Calculated properties

| formula | case | functional | remark | C_Q (e²qQ/h) of ⁷¹Ga [MHz] |
|---|---|---|---|---|
| low-density amorphous structure of InGaZnO$_{4}$ at 5.53 grams per cubic centimetre | Ga atom (bonded to 4 O; 3.05 Å from the defect) at an O vacancy holding one H (charge -1; as H on metal; the missing O was bonded to 1 Ga and 2 Zn; nearest metals Ga at 1.8 Å, Zn at 2.1 Å, Zn at 2.6 Å, In at 2.9 Å and Ga at 3.1 Å) | HSE06 on r²SCAN geometries | such values missed their lab check; a learned potential made the glass; the structure isn't a minimum in HSE06; it may ionize in a larger cell; metals trap two of the electrons, and in HSE06 such forms are almost never as stable as charge +1; includes a lasting rearrangement of the glass | -13.2 |